Formula; Space group; System; Theory; Remark; Result
AuAl₇; Fm-3m, no. 225; Ge substitutional on Al (next to 12 Al), 1 in every 56 substituted; PBEsol; doubtful; density of states within about 0.4 eV of the Fermi level 0.375 states/eV per atom
Nb₃MnS₆; P6₃22, no. 182; Cr substitutional on Mn, 1 in every 4 substituted; r²SCAN; -; "density of states within about 0.4 eV of the Fermi level 0.294 states/eV per atom; spin polarisation near the Fermi level 47.24 %; net spin moment of the cell 15.86 μB; largest spin moment on one atom 4.260 μB"
SrFe₁₂O₁₉; P6₃/mmc, no. 194; -; r²SCAN+rVV10; doubtful: the average over energy may be far from the value at the Fermi level itself, and can even change the other way; "density of states within about 0.4 eV of the Fermi level 0.304 states/eV per atom; spin polarisation near the Fermi level -14.84 %"
Ag₇Cu; I4/mmm, no. 139; neutral O interstitial, 32-atom simulation cell; HSE06; -; density of states within about 0.4 eV of the Fermi level 0.228 states/eV per atom
PtB; R-3m, no. 166; -; r²SCAN; -; density of states within about 0.4 eV of the Fermi level 0.216 states/eV per atom
SrSi₂; R-3m, no. 166; K substitutional on Sr, 1 in every 8 substituted; OFR2; -; density of states within about 0.4 eV of the Fermi level 0.189 states/eV per atom
TlCuF₃; I4/mcm, no. 140; neutral missing Cu atom, 30-atom simulation cell; PBEsol; -; density of states within about 0.4 eV of the Fermi level 0.404 states/eV per atom
ScGaAl; Pnma, no. 62; -; r²SCAN+rVV10; -; density of states within about 0.4 eV of the Fermi level 0.512 states/eV per atom
ScNi4As2; P42/mnm; Zr substituting for Sc, 1 in 4; OFR2; -; density of states within about 0.4 eV of the Fermi level 0.734 states/eV per atom
Hf₃FeCo₂; P-3m1, no. 164; -; r²SCAN; -; "density of states within about 0.4 eV of the Fermi level 0.441 states/eV per atom; spin polarisation near the Fermi level 50.90 %; largest spin moment on one atom 1.342 μB"
SnGeIn₄Se₈; R3m, no. 160; neutral missing Se atom (next to 3 In and 1 Sn), 28-atom simulation cell; optB88-vdW; -; density of states within about 0.4 eV of the Fermi level 0.125 states/eV per atom
Zr3Pd4Sb4; P1; neutral Zr vacancy (11-fold site), 33-atom cell; r²SCAN+SOC; -; density of states within about 0.4 eV of the Fermi level 0.445 states/eV per atom
La6AgGa; C2/m; Zn substituting for Ag, 1 in 4; rev-vdW-DF2; -; density of states within about 0.4 eV of the Fermi level 1.103 states/eV per atom
HfCuGa; P-62m, no. 189; -; r²SCAN; -; density of states within about 0.4 eV of the Fermi level 0.295 states/eV per atom
SrCu₄As₂; P4₂/mnm, no. 136; neutral As self-interstitial, 28-atom simulation cell; HSE06; -; density of states within about 0.4 eV of the Fermi level 0.191 states/eV per atom
Zr₄SnSe₅Te₅; P3m1, no. 156; As substitutional on Te (site 5 of 5), 1 in every 15 substituted; LDA; -; density of states within about 0.4 eV of the Fermi level 0.297 states/eV per atom